Computed values

At the HSE06 ΔSCF on r2SCAN+rVV10 geometries level, a surface Hf atom (bonded to 6 O, and to F of the adsorbate; 0.9 Å below the adsorbate-free surface's top heavy atom; one of 2 alike) beside intact adsorbed octafluorocyclobutane on bare, unpassivated (-111) surface of the monoclinic polymorph of HfO2 (adsorption density 0.76 nm⁻²) (remark: its lab check passed, but had no case like this; less sure for a transition metal in a compound) shows a ΔEB(Hf 4f7/2) relative to the substrate line of -0.02 eV.